Calculated properties

K2SrCdNiS4 (space group Cm) / HSE06 (remark: doubtful: it includes the strain energy of another functional's geometry) / energy of mixing from K2SrCd2S4 and K2SrNi2S4 in the C2/m structure: -17.68 meV/atom